Pt3In8Ga (111) [Pm-3m], 3.7-Å-thick slab / r2SCAN meta-GGA / mean nearest-neighbour distance: 2.737 angstrom / film thickness t from the outermost nuclear positions: 1.782 angstrom / min. internuclear distance: 2.717 angstrom
Ca4Au5In (110) [P4/mmm], 7.6-Å-thick slab / r2SCAN meta-GGA / mean nearest-neighbour distance: 3.008 angstrom / film thickness t from the outermost nuclear positions: 5.245 angstrom / min. internuclear distance: 2.914 angstrom
CuGa2AsSe2 (010) [Cmc2_1], 10.3-Å-thick slab / HSE06 hybrid DFT / mean nearest-neighbour distance: 2.385 angstrom / film thickness t from the outermost nuclear positions: 8.656 angstrom / min. internuclear distance: 2.337 angstrom
Sr2AuIn3 (010) [Cm], 4.9-Å-thick slab / r2SCAN meta-GGA / mean nearest-neighbour distance: 2.945 angstrom / film thickness t from the outermost nuclear positions: 2.825 angstrom / min. internuclear distance: 2.765 angstrom
Fr2RbLuF6 (110) [Fm-3m], 10.2-Å-thick slab / HSE06 hybrid DFT / mean nearest-neighbour distance: 2.387 angstrom / film thickness t from the outermost nuclear positions: 9.350 angstrom / min. internuclear distance: 2.099 angstrom
orthorhombic PdS2 [Pbca], sheet, 2 layers / r2SCAN+rVV10 / mean nearest-neighbour distance: 2.164 angstrom / height difference Δz between the highest and lowest atoms: 5.050 angstrom / avg. interlayer spacing: 3.760 angstrom
CuNb2O6 (copper niobate), (100)-oriented film, ≈11-Å-thick layer with the outermost O substituted by Se, indices in the ordered crystal's lattice basis / DFT (PBEsol) / mean nearest-neighbour distance: 1.936 angstrom / height difference Δz between the highest and lowest atoms: 11.68 angstrom / shortest interatomic distance between a substituted site and the remainder of the film: 2.281 angstrom
W2GeSi3 (010) [Immm], 4.0-Å-thick slab / r2SCAN meta-GGA / mean nearest-neighbour distance: 2.506 angstrom / film thickness t from the outermost nuclear positions: 2.798 angstrom / min. internuclear distance: 2.405 angstrom
WPt2Ni [I4/mmm], (100) surface, 9.5 Å film / r2SCAN meta-GGA / mean nearest-neighbour distance: 2.600 angstrom / film thickness t from the outermost nuclear positions: 7.656 angstrom / min. internuclear distance: 2.485 angstrom
PbSn4Se5 [C2/m], (100) surface, 6.1 Å film / r2SCAN meta-GGA (remark: doubtful: the cells may differ in a second way, such as a distortion that only some of them made, so their differences needn't come from the stated change) / mean nearest-neighbour distance: 2.735 angstrom / film thickness t from the outermost nuclear positions: 4.946 angstrom / min. internuclear distance: 2.584 angstrom
tetragonal cerium dicarbide (110), 10.5-Å-thick slab / r2SCAN meta-GGA / mean nearest-neighbour distance: 1.704 angstrom / film thickness t from the outermost nuclear positions: 8.070 angstrom / min. internuclear distance: 1.291 angstrom
Pb5SSe2Te2 [Immm], (100) surface, 8.8 Å film / HSE06 hybrid DFT / mean nearest-neighbour distance: 2.869 angstrom / film thickness t from the outermost nuclear positions: 7.053 angstrom / min. internuclear distance: 2.731 angstrom
Mn2Bi3, (0001)-oriented film, roughly 9 Å in thickness, outermost Mn sites occupied by Cr / DFT (PBEsol) / mean nearest-neighbour distance: 2.710 angstrom / height difference Δz between the highest and lowest atoms: 8.413 angstrom / shortest interatomic distance between a substituted site and the remainder of the film: 2.691 angstrom
LiBa2AlS4 [P21/m], (100) surface, 13.7 Å film / HSE06 hybrid DFT / mean nearest-neighbour distance: 2.481 angstrom / film thickness t from the outermost nuclear positions: 12.22 angstrom / min. internuclear distance: 2.198 angstrom
Y3Fe2B2N3 [I4/mmm], (100) surface, 5.1 Å film / DFT (PBEsol) / mean nearest-neighbour distance: 1.901 angstrom / film thickness t from the outermost nuclear positions: 3.385 angstrom / min. internuclear distance: 1.380 angstrom
Pb2CdSnTe4 (11-20) [R3m], 11.2-Å-thick slab / HSE06 hybrid DFT / mean nearest-neighbour distance: 2.946 angstrom / film thickness t from the outermost nuclear positions: 9.556 angstrom / min. internuclear distance: 2.756 angstrom
YNbSi [I4/mmm], (001) surface, 15.5 Å film / r2SCAN meta-GGA / mean nearest-neighbour distance: 2.812 angstrom / film thickness t from the outermost nuclear positions: 13.15 angstrom / min. internuclear distance: 2.748 angstrom
RbWCl6 [R-3m], (11-20) surface, 4.7 Å film / r2SCAN meta-GGA / mean nearest-neighbour distance: 2.473 angstrom / film thickness t from the outermost nuclear positions: 3.283 angstrom / min. internuclear distance: 2.325 angstrom
Si2C [P2/m], (110) surface, 7.7 Å film / r2SCAN meta-GGA / mean nearest-neighbour distance: 1.869 angstrom / film thickness t from the outermost nuclear positions: 6.276 angstrom / min. internuclear distance: 1.391 angstrom
Au3Ag2 (110) [I4/mmm], 8.1-Å-thick slab / r2SCAN meta-GGA / mean nearest-neighbour distance: 2.865 angstrom / film thickness t from the outermost nuclear positions: 6.221 angstrom / min. internuclear distance: 2.837 angstrom
W3MoS7Se [Pm], free-standing 2D crystal, 1-layer / r2SCAN+D3(BJ) / mean nearest-neighbour distance: 2.413 angstrom / height difference Δz between the highest and lowest atoms: 3.325 angstrom / lattice parameter along the a axis: 3.187 angstrom / unit-cell edge length b: 11.04 angstrom
CuPt-ordered InGaSb2 (11-20) [R3m], 4.5-Å-thick slab / r2SCAN meta-GGA / mean nearest-neighbour distance: 2.664 angstrom / film thickness t from the outermost nuclear positions: 3.043 angstrom / min. internuclear distance: 2.609 angstrom
W2MoVO8 (010) [Cmmm], 10.2-Å-thick slab / r2SCAN meta-GGA (remark: doubtful) / mean nearest-neighbour distance: 1.937 angstrom / film thickness t from the outermost nuclear positions: 9.586 angstrom / min. internuclear distance: 1.854 angstrom
Ca6GaAl, (100) film, about 13 Å thick ({110} on the underlying tetragonal axes), with In for the outermost Al / DFT (PBEsol) / mean nearest-neighbour distance: 3.286 angstrom / height difference Δz between the highest and lowest atoms: 10.62 angstrom / shortest interatomic distance between a substituted site and the remainder of the film: 3.186 angstrom